Computed values

Formula	System	Method	Remark	ΔG°(25 °C) [kJ/mol]
aqueous conversion of [Au(C2H4NO2)(H2O)] (linear, singlet, ligand bound by 1 amine N) to [Au(C2H5NO2)(OH)] (linear, singlet, ligand bound by 1 amine N, protonated at carboxyl O)	balanced by liquid water; ligand, in any protonation state: glycinate	LC-ωPBE-D3(BJ)/SMD//B3LYP-D4 with no outer waters	not checked against measurements	0.9
aqueous conversion of [Al(HCO3)(OH)(H2O)4]⁺ (octahedral, singlet, ligand bound by 1 O, protonated at O) to [Al(CO3)(H2O)4]⁺ (octahedral, singlet, ligand bound by 2 O)	balanced by liquid water; ligand, in any protonation state: carbonate	PBE0-D3(BJ)/SMD//B3LYP-D4 with no outer waters	not checked against measurements	14.0
aqueous conversion of [Co(C2H7NO)(OH)(H2O)3]⁺ (octahedral, quartet, ligand bound by 1 alcohol OH and 1 amine N, protonated at coordinated alcohol O) to [Co(C2H7NO)(OH)(H2O)4]⁺ (octahedral, quartet, ligand bound by 1 amine N, protonated at alcohol O)	balanced by liquid water; ligand, in any protonation state: ethanolamine	PBE0-D3(BJ)/SMD//B3LYP-D4 with no outer waters	not checked against measurements	4.9
the aqueous conversion of [VOCl(OH)2(H2O)]⁻ (trigonal bipyramidal, doublet) to [VOCl(OH)2]⁻ (tetrahedral, doublet)	balanced by liquid water	PBE0-D3(BJ)/SMD//B3LYP-D4 with no outer waters	not checked against measurements	11.0
aqueous conversion of [MoO3(C6H4O2)]²⁻ (distorted trigonal bipyramidal, singlet, ligand bound by 2 phenolic O) to [MoO3(C6H4O2)(H2O)]²⁻ (octahedral, singlet, ligand bound by 2 phenolic O)	balanced by liquid water; ligand, in any protonation state: catecholate	r²SCAN-D4/SMD//B3LYP-D4 with no outer waters	not checked against measurements	8.4
aqueous conversion of [PbF2(H2O)] (distorted trigonal pyramidal, singlet) to [PbF2] (bent, singlet)	balanced by liquid water	r²SCAN-D4/SMD//B3LYP-D4 with no outer waters	not checked against measurements	12.6
aqueous conversion of [NbO(C6H5O2)(OH)2(H2O)] (distorted octahedral, singlet, ligand bound by 1 phenolic O and 1 phenolic OH, protonated at coordinated phenolic O) to [NbO(C6H5O2)(OH)2(H2O)2] (octahedral, singlet, ligand bound by 1 phenolic O, protonated at phenolic O)	balanced by liquid water; ligand, in any protonation state: catecholate	PBE0-D3(BJ)/SMD//B3LYP-D4 with no outer waters	not checked against measurements	10.3
the aqueous conversion of [Ce(C2H6O7P2)(H2O)7]²⁺ (tricapped trigonal prismatic, singlet, ligand bound by 2 phosphoryl O, protonated at alcohol O and phosphoryl O ×2) to [Ce(C2H7O7P2)(OH)(H2O)6]²⁺ (tricapped trigonal prismatic, singlet, ligand bound by 2 phosphoryl O, protonated at alcohol O and phosphoryl O ×3)	balanced by liquid water; ligand, in any protonation state: 1-hydroxyethane-1,1-diphosphonate	ωB97M-V/SMD//B3LYP-D4 with no outer waters	not checked against measurements	13.5
the aqueous conversion of [CeF(OH)(H2O)6]²⁺ (square antiprismatic, singlet) to [CeF(OH)(H2O)5]²⁺ (capped trigonal prismatic, singlet)	balanced by liquid water	r²SCAN-D4/SMD//B3LYP-D4 with no outer waters	not checked against measurements	3.8
aqueous conversion of [VO2(C4H6O6)(H2O)3]⁺ (distorted octahedral, singlet, ligand bound by 1 carboxyl O, protonated at alcohol O ×2 and carboxyl O ×2) to [VO(C4H5O6)(OH)(H2O)2]⁺ (octahedral, singlet, ligand bound by 1 alcohol O and 1 carboxyl O, protonated at alcohol O and carboxyl O ×2)	balanced by liquid water; ligand, in any protonation state: L-tartrate	ωB97M-V/SMD//B3LYP-D4 with no outer waters	not checked against measurements	-16.0
the aqueous conversion of [Zr(C3H2O4)(OH)2(H2O)3] (distorted pentagonal bipyramidal, singlet, ligand bound by 2 carboxyl O) to [Zr(C3H3O4)(OH)3(H2O)2] (octahedral, singlet, ligand bound by 1 carboxyl O, protonated at carboxyl O)	balanced by liquid water; ligand, in any protonation state: malonate	ωB97M-V/SMD//B3LYP-D4 with no outer waters	not checked against measurements	10.0
the aqueous conversion of [Cu(C2H3N3)(H2O)2]⁺ (distorted T-shaped, singlet, ligand bound by 1 ring N, protonated at ring N) to [Cu(C2H3N3)(H2O)2]⁺ (T-shaped, singlet, ligand bound by 1 ring N, protonated at ring N)	ligand, in any protonation state: 1,2,4-triazole	r²SCAN-D4/SMD//B3LYP-D4 with no outer waters	not checked against measurements	3.4
aqueous conversion of [Cu(SO3)(H2O)3] (square pyramidal, doublet, ligand bound by 2 O) to [Cu(SO3)(H2O)2] (square planar, doublet, ligand bound by 2 O)	balanced by liquid water; ligand, in any protonation state: sulfite	LC-ωPBE-D3(BJ)/SMD//B3LYP-D4 with no outer waters	not checked against measurements	2.1
aqueous conversion of [Ga(NH3)3(OH)(H2O)2]²⁺ (octahedral, singlet) to [Ga(NH3)3(OH)(H2O)]²⁺ (trigonal bipyramidal, singlet)	balanced by liquid water	LC-ωPBE-D3(BJ)/SMD//B3LYP-D4 with no outer waters	not checked against measurements	-7.5
aqueous conversion of [VO2(H2PO4)(H2O)3] (distorted octahedral, singlet, ligand bound by 1 phosphoryl O, protonated at phosphoryl O ×2) to [VO(H2PO4)(OH)2] (tetrahedral, singlet, ligand bound by 1 phosphoryl O, protonated at phosphoryl O ×2)	balanced by liquid water; ligand, in any protonation state: phosphate	r²SCAN-D4/SMD//B3LYP-D4 with no outer waters	not checked against measurements	-19.9
aqueous conversion of [Ba(OH)2(H2O)5] (distorted capped trigonal prismatic, singlet) to [Ba(OH)2(H2O)3] (trigonal bipyramidal, singlet)	balanced by liquid water	LC-ωPBE-D3(BJ)/SMD//B3LYP-D4 with no outer waters	not checked against measurements	6.4
aqueous conversion of [Sn(OH)2(H2O)4]²⁺ (octahedral, singlet) to [Sn(OH)2(H2O)5]²⁺ (pentagonal bipyramidal, singlet)	balanced by liquid water	ωB97M-V/SMD//B3LYP-D4 with 12 explicit outer waters and a learned potential's vibrations	not checked against measurements; unsure by about 10 kJ/mol	34.0
aqueous conversion of [Co(HO2)(O2)(H2O)4] (octahedral, quintet, ligand bound by 2 O, protonated at O) to [Co(HO2)(O2)(H2O)3] (octahedral, singlet, ligand bound by 3 O, protonated at O)	balanced by liquid water; ligand, in any protonation state: peroxide	ωB97M-V/SMD//B3LYP-D4 with no outer waters	not checked against measurements; a ligand is largely a radical, so the oxidation state is only formal	60.3
the aqueous conversion of [MnCl3(H2O)2]⁻ (trigonal bipyramidal, sextet) to [MnCl3(H2O)]⁻ (tetrahedral, sextet)	balanced by liquid water	ωB97M-V/SMD//B3LYP-D4 with no outer waters	not checked against measurements	-3.2
the aqueous conversion of [NbO(OH)4(H2O)]⁻ (distorted octahedral, singlet) to [NbO(OH)4]⁻ (square pyramidal, singlet)	balanced by liquid water	PBE0-D3(BJ)/SMD//B3LYP-D4 with no outer waters	not checked against measurements	-9.1
aqueous conversion of [WF6(H2O)] (capped trigonal prismatic, singlet) to [WF6] (octahedral, singlet)	balanced by liquid water	ωB97M-V/SMD//B3LYP-D4 with no outer waters	not checked against measurements	-4.6
the aqueous conversion of [Co(C2H3O2)2(H2O)4] (octahedral, quartet, ligand bound by 2 carboxyl O) to [Co(C2H3O2)2(H2O)2] (octahedral, quartet, ligand bound by 4 carboxyl O)	balanced by liquid water; ligand, in any protonation state: acetate	PBE0-D3(BJ)/SMD//B3LYP-D4 with no outer waters	not checked against measurements	-6.6
aqueous conversion of [Zn(OH)2(H2O)3] (distorted trigonal bipyramidal, singlet) to [Zn(OH)2(H2O)] (T-shaped, singlet)	balanced by liquid water	LC-ωPBE-D3(BJ)/SMD//B3LYP-D4 with no outer waters	not checked against measurements	-2.1
aqueous conversion of [Cd(C6H5N3)(H2O)5]²⁺ (octahedral, singlet, ligand bound by 1 ring N, protonated at ring N) to [Cd(C6H5N3)(H2O)4]²⁺ (trigonal bipyramidal, singlet, ligand bound by 1 ring N, protonated at ring N)	balanced by liquid water; ligand, in any protonation state: benzotriazole	r²SCAN-D4/SMD//B3LYP-D4 with no outer waters	not checked against measurements	14.4
aqueous conversion of [Cu(C2H5O7P2)(H2O)4]⁻ (distorted square pyramidal, doublet, ligand bound by 1 phosphoryl O, protonated at alcohol O and phosphoryl O) to [Cu(C2H5O7P2)(H2O)2]⁻ (seesaw, doublet, ligand bound by 2 phosphoryl O, protonated at alcohol O and phosphoryl O)	balanced by liquid water; ligand, in any protonation state: 1-hydroxyethane-1,1-diphosphonate	PBE0-D3(BJ)/SMD//B3LYP-D4 with no outer waters	not checked against measurements	-7.7
aqueous conversion of [Al(C3H7NO2)(OH)(H2O)4]²⁺ (octahedral, singlet, ligand bound by 1 carboxyl O, protonated at amine N) to [Al(C3H6NO2)(H2O)4]²⁺ (octahedral, singlet, ligand bound by 1 amine N and 1 carboxyl O)	balanced by liquid water; ligand, in any protonation state: L-alaninate	LC-ωPBE-D3(BJ)/SMD//B3LYP-D4 with no outer waters	not checked against measurements	-8.7
aqueous conversion of [Ti(OH)4(H2O)]⁻ (trigonal bipyramidal, doublet) to [Ti(OH)4]⁻ (tetrahedral, doublet)	balanced by liquid water	r²SCAN-D4/SMD//B3LYP-D4 with no outer waters	not checked against measurements	3.1
aqueous conversion of [Fe(C4H4O6)(H2O)4]⁺ (octahedral, sextet, ligand bound by 1 alcohol O and 1 carboxyl O, protonated at alcohol O and carboxyl O) to [Fe(C4H4O6)(H2O)3]⁺ (octahedral, sextet, ligand bound by 1 alcohol OH and 2 carboxyl O, protonated at alcohol O and coordinated alcohol O)	balanced by liquid water; ligand, in any protonation state: L-tartrate	PBE0-D3(BJ)/SMD//B3LYP-D4 with no outer waters	not checked against measurements	10.0
aqueous conversion of [Zr(C2H2O3)(OH)2(H2O)3] (pentagonal bipyramidal, singlet, ligand bound by 1 alcohol O and 1 carboxyl O) to [Zr(C2H2O3)(OH)2(H2O)2] (octahedral, singlet, ligand bound by 1 alcohol O and 1 carboxyl O)	balanced by liquid water; ligand, in any protonation state: glycolate	ωB97M-V/SMD//B3LYP-D4 with 12 explicit outer waters and a learned potential's vibrations	not checked against measurements; unsure by about 10 kJ/mol	15.0
aqueous conversion of [Cu(C6H4O2)2]²⁻ (square planar, doublet, ligand bound by 4 phenolic O) to [Cu(C6H4O2)(C6H5O2)(OH)]²⁻ (square planar, doublet, ligand bound by 3 phenolic O, protonated at phenolic O)	balanced by liquid water; ligand, in any protonation state: catecholate	LC-ωPBE-D3(BJ)/SMD//B3LYP-D4 with no outer waters	not checked against measurements	40.2
aqueous conversion of [TiO(C2O4)(OH)2]²⁻ (distorted square pyramidal, singlet, ligand bound by 2 carboxyl O) to [TiO(C2O4)(OH)2(H2O)]²⁻ (octahedral, singlet, ligand bound by 2 carboxyl O)	balanced by liquid water; ligand, in any protonation state: oxalate	ωB97M-V/SMD//B3LYP-D4 with no outer waters	not checked against measurements	19.4
[TiF2(OH)3(H2O)]⁻(aq) → [TiF2(OH)3]⁻(aq) step (octahedral → TBP, both in the singlet state)	balanced by liquid water	ωB97M-V/SMD//B3LYP-D4 with 12 explicit outer waters and a learned potential's vibrations	not checked against measurements; unsure by about 10 kJ/mol	2.0